Calculated properties

CsPrS2 [R-3m], self-trapped electron
functional: r2SCAN+rVV10
remark: no self-trapped carrier was found
stabilisation energy of the self-trapped state: 0.00 eV

ScSnTaO6(1 1 0) [P42nm, #102], terminated by 3 O over Sc2Sn2Ta2O6, from the bulk band edges
functional: HSE06
VBM depth below vacuum: 8.6 eV

Pb0.5In0.5Te [Fm-3m, #225], randomly mixed alloy
functional: r2SCAN+rVV10
mean first-shell distance R for Pb–Te pairs: 3.21 Å
mean first-shell distance R for In–Te pairs: 3.13 Å

AgInW2O8 [P2/c], interstitial H, in the growth that favours it most
functional: r2SCAN with HSE06 band edges
formation energy with the Fermi level at midgap: 0.83 eV